{"formula": "InGaZnO4", "sg": "P2/m", "case": "V_{Zn} center, Ga and Zn ordered in rows, charge -1, spin 1/2, about Cs symmetry, nucleus: O with 3 In at 2.20 to 2.21 Å, with the most spin", "xc": "DD-PBE0 on HSE06 geometries", "remark": "this charge is never the stable one", "isotropic hyperfine interaction with the oxygen-17 nucleus [MHz]": -51.1, "¹⁷O anisotropic HFCC A_aniso (A∥ = A_iso + 2A_aniso) [MHz]": -124, "quadrupolar coupling constant χ of oxygen-17 [MHz]": -13.7, "net unpaired spin inside the atomic Voronoi polyhedron [electrons]": 0.839}
{"formula": "RuSi", "sg": "Pm-3m", "case": "B_{i} center, lowest-energy site, B coordinated by 2 Si and 4 Ru, B from B2H6 with H2 as by-product", "xc": "r2SCAN+rVV10 on rescaled r2SCAN geometries", "remark": "not checked against measurements", "solution energy without ZPE correction [eV]": 2.86, "dissolution energy with r2SCAN zero-point correction [eV]": 2.55}
{"formula": "2H-WSe2", "sg": "P63/mmc", "case": "Pd on W's site", "xc": "HSE06", "closest palladium–selenium distance, charge state -2 [Å]": 2.41, "off-center displacement of Pd (charge state -2) [Å]": 0.65}
{"formula": "cubic diamond (C)", "case": "Cl_{C} center, charge state -1, 2 unpaired electrons, free-carrier scattering neglected, defect concentration 1 × 10²⁰ cm⁻³", "xc": "HSE06 (partly with r2SCAN force constants) + T-matrix and Boltzmann transport", "remark": "the same calculation in r2SCAN missed its lab check on dopants that give free carriers; leaves out scattering by the defect's spin or reorientation; from a small supercell, whose images affect the defect strongly", "relative decrease in lattice thermal conductivity κL at room temperature [%]": 75, "extra thermal resistivity at room temperature [m K/kW]": 1.2}
{"formula": "rutile SnO2", "sg": "P4_2/mnm", "case": "Mg_{Sn} center, q = -2", "xc": "r²SCAN", "interatomic separation r(Mg-O) for the 2 O atoms closest to Mg [Å]": 2.08, "Mg–O bond-stretching force constant (2 nearest O neighbours) [eV/Å²]": 2.3, "3rd to 6th shortest Mg–O interatomic distance [Å]": 2.09, "Mg–O bond-stretching force constant k (3rd–6th closest O atoms) [eV/Å²]": 2.0}
{"formula": "Rh(C2H4)2Cp adsorbed on Rh(111) precovered with 10.2 O per nm²", "case": "supercell area of 1.57 nm²", "xc": "r2SCAN+rVV10//rev-vdW-DF2", "remark": "the same calculation in rev-vdW-DF2 missed its lab check on clean surfaces; the slab's lower magnetic state isn't used", "formation energy (against Rh(C2H4)2Cp(g)) [eV]": -1.40}
{"formula": "oxygen vacancy with incorporated hydrogen near the interface between amorphous HfO2 and the amorphous SiO2 beneath it", "case": "1.2 Å into the a-HfO2 from interface 1", "xc": "r²SCAN", "remark": "one site in one model; a nearby site is lower; a lower state of another sort isn't counted; a lower structure may be missing; the passivant doesn't stay bonded at the defect; includes a wider rearrangement of the stack; not checked against measurements", "hydrogen binding energy with respect to interstitial H 3.8 Å into amorphous HfO2 (positive = bound), Fermi level at the valence-band maximum of amorphous HfO2 [eV]": 0.06, "H binding energy relative to interstitial H 3.8 Å into a-HfO2, positive if bound, EF at midgap of a-HfO2 [eV]": 0.06}
{"formula": "rutile TiO2", "case": "(101) film strained 50% of the way to the lattice of RhO2, space group P21/c, the ideal rutile cell's axes, single domain at 0 K and fixed strain", "xc": "LDA", "remark": "the same calculation in r2SCAN+rVV10 missed its lab check; functionals disagree over twofold along one direction; undoped rutile TiO2 comes out much too soft", "min. principal dielectric constant (static)": 152, "intermediate principal static dielectric constant": 181, "static dielectric constant εs (largest principal component)": 273}
{"formula": "Cl_O defect in a-In-Ga-Zn-O with a cation ratio of In:Ga:Zn = 1:1:4", "case": "O site originally coordinated by two Zn (1.97, 1.97 Å) and two In (2.08, 2.48 Å), Fermi level at the CBM, relative to ½Cl2 and ½O2", "xc": "DD-PBE0", "remark": "a learned potential made the glass; not checked against measurements; one site in one model; includes a lasting rearrangement of the glass", "E_f (q = +1) [eV]": 1.46, "E_f (q = -1) [eV]": 2.74}
{"formula": "Si (Fd-3m) with Te on 1.56% of the Si sites (7.7×10²⁰ cm⁻³)", "case": "periodic array of neutral dopants, at the undoped r2SCAN lattice, no spin-orbit coupling", "xc": "LAK on r2SCAN geometries", "remark": "not checked against measurements", "ratio of free-electron concentration to dopant concentration": 2}
{"formula": "wurtzite-type ZnO containing Si at 4.17% of cation sites and charge-balancing cation vacancies at 4.17% of cation sites", "case": "relaxed lattice parameters and positions (zero stress), one Zn44Si2O48 SQS, no configurational averaging", "xc": "r2SCAN+rVV10", "mass density [g/cc]": 5.528, "effective frequency of polar phonons polarised perpendicular to c [cm-1]": 392, "effective polar phonon frequency along the c axis [cm-1]": 365}
{"formula": "reaction Ru(tmm)(CO)3* + O* → Ru(tmm)(CO)2* + CO2* on Ru(0001) precovered with 5.0 O per nm²", "case": "1.59 nm² cell, tmm: trimethylenemethane", "xc": "r2SCAN+rVV10//rev-vdW-DF2", "remark": "the same calculation in rev-vdW-DF2 missed its lab check on clean surfaces' barriers; the clean surface's cell may differ in width; the clean surface's value is doubtful", "ΔETS relative to the clean surface (gas-phase reference for both) [eV]": 1.34}
{"formula": "amorphous In-Ga-Zn oxide (In:Ga:Zn = 1:2:1)", "case": "O atom (bonded to 2 Ga and 1 Zn; to 3 Ga without the defect; 2.59 Å from the defect) at an O vacancy holding one H (charge -1; as H on metal; the missing O was bonded to 3 Ga; nearest metals In at 1.6 Å, Zn at 1.7 Å, In at 2.6 Å, Ga at 2.7 Å and Zn at 3.9 Å)", "xc": "HSE06 on r2SCAN geometries", "remark": "such values missed their lab check; a learned potential made the glass; metals trap two of the electrons, and in HSE06 such forms are almost never as stable as charge +1", "¹⁷O NMR quadrupolar coupling parameter C_Q [MHz]": 4.89}
{"formula": "H2S-adsorbed hydroxylated m-HfO2 (-111) surface, 2.3 bridging and 2.3 terminal OH groups/nm²", "case": "associative (non-dissociative) adsorption at 0.76 nm⁻²", "xc": "r2SCAN+rVV10", "remark": "not checked against measurements", "ΔE_ads (negative means binding) [eV]": -0.95}
{"formula": "amorphous Ga-Zn mixed oxide with a molar Ga-to-Zn ratio of 1:1", "case": "Zn atom (bonded to 4 O; 3.77 Å from the defect) at interstitial H (charge -1; as a hydroxyl; nearest metals Ga at 2.2 Å, Ga at 2.4 Å, Zn at 2.4 Å, Zn at 2.6 Å and Zn at 2.7 Å)", "xc": "r²SCAN", "remark": "such values missed their lab check; a learned potential made the glass; metals trap two of the electrons, and in HSE06 such forms are almost never as stable as charge +1; includes a lasting rearrangement of the glass", "⁶⁷Zn quadrupolar coupling constant C_Q [MHz]": 17.4, "quadrupole asymmetry parameter η": 0.51}
{"formula": "Chevrel LiMo6S8", "case": "r2SCAN-relaxed structure", "xc": "PBEsol + Boltzmann transport with a constant mean free path", "remark": "the same calculation in r2SCAN missed its lab check", "apparent carrier concentration from the magnitude of the mean Hall coefficient at 295 K [×10²² cm⁻³]": 6.14, "μH(295 K) per nm of mean free path [cm2/V·s]": 0.308}
{"formula": "beta-Si3N4", "case": "V_{Si}–V_{N} pair, charge +1, spin 1, on the N site with 3 Si at a mean 1.73 Å, about C1 symmetry, nucleus: N with 2 Si at 1.71 to 1.72 Å, 3.02 Å from the atom with the most spin", "xc": "r2SCAN on HSE06 geometries", "remark": "in a test radical the isotropic part was over 25% off the all-electron value", "isotropic ¹⁴N hfcc [MHz]": 28.0, "nitrogen-14 anisotropic hyperfine parameter (A∥ − a)/2 [MHz]": 17.6}
{"formula": "OH/H-terminated Si(100)-(2×1) (one of each per dimer, all OH on the same side of the dimer row)", "case": "band of the antisymmetric Si-O stretch of O bonded to two Si (one mode per cell) at the reacting site after the step O-H* + SiMe3(NMe2) → O-SiMe3* + HNMe2, 1.2 nm² surface cell", "xc": "GGA-PBEsol", "remark": "the product may have lower forms", "average length of the stretching bonds [Å]": 1.661}
{"formula": "famatinite-type Cu3AsSe4", "case": "r2SCAN-relaxed structure", "xc": "HSE06", "remark": "its Fermi surface is small, so slight doping could change this greatly", "Fermi velocity averaged over the Fermi surface [×10⁵ m/s]": 2.84}
{"formula": "the gas-phase dissociation Pt(MeCp)Me⁻ (rearranged) → Pt(MeCp) + CH3⁻", "xc": "ωB97M-V//ωB97X-D3(BJ)", "remark": "not checked against measurements", "energy change on dissociation at 0 K [eV]": 4.35}
{"formula": "dissociation of gaseous Sb(NH2)3 into Sb(NH2)2 and NH2", "xc": "CCSD(T)//ωB97X-D3(BJ)", "remark": "not checked against measurements", "dissociation energy at 0 K [eV]": 2.96}
{"formula": "gas-phase reaction e + NbO(OH) → OH⁺ + NbO + 2e", "xc": "B2GP-PLYP-D3(BJ)//ωB97X-D3(BJ)", "remark": "not checked against measurements", "thermodynamic energy threshold E_thr at 0 K [eV]": 17.61}
{"formula": "Mo adatom on a free-standing graphene sheet with a C monovacancy edged by 3 N dopants, one on each rim site", "xc": "RPBE on r2SCAN+rVV10 geometries", "remark": "the same calculation in r2SCAN+rVV10 missed its lab check", "binding energy at the most stable site, relative to the free atom (positive = bound) [eV]": 3.64, "ETS (through-sheet penetration, free atom = 0) [eV]": -1.21, "most favourable site energy, adatom on the perfect sheet taken as zero [eV]": -3.81, "energy at the top of the pass-through path measured from the adatom state on the pristine monolayer [eV]": -1.38}
{"formula": "reaction TiI4* + SiI3* → TiI3* + SiI4* on Si-terminated C49-TiSi2(021) (axes a < c < b)", "xc": "harmonic transition-state theory on r2SCAN+rVV10//rev-vdW-DF2", "remark": "the same calculation in rev-vdW-DF2 missed its lab check on barriers; the surface itself rearranges; an adsorbate has partly split; close to its periodic image, so may depend on the cell's size; further bonds break past the saddle", "lg(kf/s⁻¹) at 200 °C, site-normalised, unit coverages": 1.4, "lg(kf/s⁻¹) at 300 °C, site-normalised, unit coverages": 3.6, "lg(kf/s⁻¹) at 400 °C, site-normalised, unit coverages": 5.1}